compound, space group, functional, ρ [g/cm^3], ⟨dNN⟩ [Å], cell length a [Å], b [Å], lattice parameter c [Å], conventional unit cell angle β [°]
H2 I1 Na2 Sb1, #6, DFT (PBE), 3.432, 2.294, 5.074, 4.167, 6.854, 97.92